Simulation summary

* ordered Sc$_2$AsSe$_{0.5}$S$_{0.5}$ [P2/m], Br dopant on a S site (Br$_{\mathrm{S}}$), 1-in-4 replacement: DFT (PBEsol) substitution energy E$_{sub}$ 1.60 eV
* 1T-titanium disulfide [P-3m1], Co dopant on a Ti site (Co$_{\mathrm{Ti}}$), 1-in-9 replacement: rVV10 substitution energy E$_{sub}$ 3.56 eV
* ordered Hg$_{0.6}$Zn$_{0.4}$Se [Cm], Ag dopant on a Hg site (Ag$_{\mathrm{Hg}}$) (site 2 of 3), 1-in-9 replacement: DFT (r2SCAN) substitution energy E$_{sub}$ 0.57 eV
* BaMgPt$_2$In [I-4m2], Ge dopant on an In site (Ge$_{\mathrm{In}}$), 1-in-5 replacement: DFT (LDA) (remark: doubtful: it includes the strain energy of another functional's geometry) substitution energy E$_{sub}$ -0.13 eV
* B2 PdCu [Pm-3m], Mo dopant on a Cu site (Mo$_{\mathrm{Cu}}$), 1-in-16 replacement: r²SCAN+rVV10 substitution energy E$_{sub}$ 0.24 eV
* MgNiSn2 [Cmmm], Co substituting for Ni, 1 in 9: DFT (PBEsol) substitution energy E$_{sub}$ 0.36 eV
* Y$_2$Pt$_4$Ga$_3$Si [P-4m2], Pb dopant on a Si site (Pb$_{\mathrm{Si}}$), 1-in-4 replacement: r²SCAN+SOC (remark: doubtful: it includes the strain energy of another functional's geometry) substitution energy E$_{sub}$ 1.85 eV
* Mg$_2$ZrFeRh$_4$ [P4/mmm], Cu dopant on a Mg site (Cu$_{\mathrm{Mg}}$) (site 1 of 2), 1-in-8 replacement: r²SCAN+rVV10 (remark: doubtful: it includes the strain energy of another functional's geometry) substitution energy E$_{sub}$ 1.26 eV
* Cs$_4$AuHCl$_2$ [P2/m], Se dopant on a Cl site (Se$_{\mathrm{Cl}}$) (site 1 of 2), 1-in-8 replacement: r²SCAN+rVV10 (remark: doubtful: it includes the strain energy of another functional's geometry) substitution energy E$_{sub}$ 3.25 eV
* Cs$_2$PdSb$_2$ [C2/c], Cu dopant on a Pd site (Cu$_{\mathrm{Pd}}$), 1-in-6 replacement: DFT (r2SCAN) substitution energy E$_{sub}$ 1.19 eV
* Ti10Sn7 [P-31m], Hf substituting for Ti (14-fold site), 1 in 20: TM (remark: doubtful: it includes the strain energy of another functional's geometry) substitution energy E$_{sub}$ 0.06 eV
* YRh$_4$Ge$_2$ [P4$_2$/mnm], Ru dopant on a Rh site (Ru$_{\mathrm{Rh}}$), 1-in-16 replacement: PET-OMat-S (machine-learned potential) substitution energy E$_{sub}$ 0.57 eV
* HfZrMoRh [F-43m], Fe dopant on a Rh site (Fe$_{\mathrm{Rh}}$), 1-in-8 replacement: DFT (r2SCAN) substitution energy E$_{sub}$ 1.87 eV
* TaVAl$_6$ [P4/mmm], Ti dopant on a Ta site (Ti$_{\mathrm{Ta}}$), 1-in-4 replacement: hybrid DFT (HSE06) (remark: doubtful: it includes the strain energy of another functional's geometry) substitution energy E$_{sub}$ -0.15 eV
* Zr3FeSi3 [C2/m], Ga substituting for Si (next to 3 Fe), 1 in 18: DFT (r2SCAN) substitution energy E$_{sub}$ 1.11 eV
* inverse perovskite Ba$_3$PbO [Pm-3m], As dopant on a Pb site (As$_{\mathrm{Pb}}$), 1-in-7 replacement: DFT (r2SCAN) substitution energy E$_{sub}$ -0.40 eV
* beta-cobalt sulfate, F dopant on an O site (F$_{\mathrm{O}}$) (3-fold site), 1-in-32 replacement: r²SCAN+rVV10 (remark: not the ground state) substitution energy E$_{sub}$ 1.64 eV
* CsLiHgSe$_2$ [Cmme], Ga dopant on a Hg site (Ga$_{\mathrm{Hg}}$), 1-in-6 replacement: PET-OMat-S (machine-learned potential) substitution energy E$_{sub}$ 0.01 eV
* HfVF6 [Fm-3m], Cr substituting for V, 1 in 4: hybrid DFT (HSE06) (remark: doubtful: it includes the strain energy of another functional's geometry) substitution energy E$_{sub}$ 1.69 eV
* ordered ZnSn$_{0.5}$Ge$_{0.5}$As$_2$ [I-4], In dopant on a Sn site (In$_{\mathrm{Sn}}$), 1-in-5 replacement: rev-vdW-DF2 (remark: doubtful: it includes the strain energy of another functional's geometry) substitution energy E$_{sub}$ 0.11 eV
* V$_2$CS$_2$ [R-3m], As dopant on a S site (As$_{\mathrm{S}}$), 1-in-14 replacement: PET-OMAD-S (machine-learned potential) (remark: doubtful: it includes the strain energy of another functional's geometry) substitution energy E$_{sub}$ 1.28 eV
* Ca$_2$BeN$_2$ [I4/mmm], O dopant on a N site (O$_{\mathrm{N}}$), 1-in-10 replacement: DFT (r2SCAN) substitution energy E$_{sub}$ -2.37 eV
* Fe$_5$Al$_2$Si [Fmmm], Ga dopant on a Si site (Ga$_{\mathrm{Si}}$), 1-in-4 replacement: SevenNet-l3i5 (machine-learned potential) substitution energy E$_{sub}$ 1.10 eV
* Sc$_2$IrO$_6$ [P4$_2$/mnm], Yb dopant on a Sc site (Yb$_{\mathrm{Sc}}$), 1-in-8 replacement: hybrid DFT (HSE06) (remark: doubtful: it includes the strain energy of another functional's geometry) substitution energy E$_{sub}$ 2.96 eV